With r2SCAN meta-GGA, we obtain for the K-Al-Bi compound KAlBi in #71 a crystallographic density D_x of 4.12 g cm⁻³, an E_compound − E_competing phases of 156 meV/atom, a cohesive energy per atom of 2.45 eV/atom and a DOS at E_F of 0.31 per eV per atom.
Calculations on the calcium mercury oxide CaHg2O3 in #15 with r2SCAN+rVV10 yield a heat of formation of -1.4 eV/atom.